Computed values

[r2SCAN + a Boltzmann-Landauer line model] polycrystalline MnP-type NiSi interconnect line with no liner, trench twice as deep as wide, 295 K, diffuse (p = 0) walls, grain length equal to conductor width (remark: not checked against measurements; some of the line model's inputs missed their lab checks; the comparison may favor copper; the grain boundaries' resistance may not be converged; the grain boundaries' resistance may depend on the cell): normalized line resistance vs. a Cu line with a 1 nm liner, 10 nm wide trench = 3.15, normalized line resistance vs. a Cu line with a 1 nm liner, 20 nm wide trench = 4.05, normalized line resistance vs. a Cu line with a 1 nm liner, 50 nm wide trench = 4.80